Simulation summary

We ran r²SCAN on Li2Ca2O3 (Immm) and found that its net spin moment is 0.00 μB per atom.
We ran r2SCAN+rVV10 on GdBrCl2 (Cm) and found that its net spin moment is 0.00 μB per atom.
We ran rev-vdW-DF2 on GeS (No. 29) and found that its net spin moment is 0.00 μB per atom.
When α-CdSO₄ is calculated with r²SCAN, the net spin moment is 0.00 μB per atom.
When the Rh-Ga compound Rh₇Ga₈ (No. 139) is calculated with r²SCAN, the net spin moment is 0.00 μB per atom.
When WSeS (Pnma) is calculated with r2SCAN+rVV10, the net spin moment is 0.00 μB per atom.
When TiNiSi-type PdYbSb is calculated with r²SCAN, the net spin moment is 0.00 μB per atom.
When Zr3Co2RuSb3 (P3m1) is calculated with r²SCAN, the net spin moment is 0.00 μB per atom.